DFT results

PET-MAD (a learned potential) predicts that Si hopping along Si²⁺-O-Si⁴⁺ at a Si(110)/SiO2 interface, model A (across 32: Si-O-Si 157°) at -0.1% strain has a formation energy with respect to the atom in crystalline silicon of 4.05 eV and a reaction energy of the hop of 1.03 eV.